{"compound": "CH6BeCl3P", "space_group": "Pc", "method": "r2SCAN+rVV10", "electron mass (along a) [m_e]": 0.68, "electron mass (along b) [m_e]": 0.96, "electron mass (normal to the ab plane) [m_e]": 1.4}
{"compound": "CsScV2O7", "space_group": "C2", "method": "r2SCAN", "electron mass (along a) [m_e]": 2.7, "electron mass (along b) [m_e]": 5.3, "electron mass (normal to the ab plane) [m_e]": 26}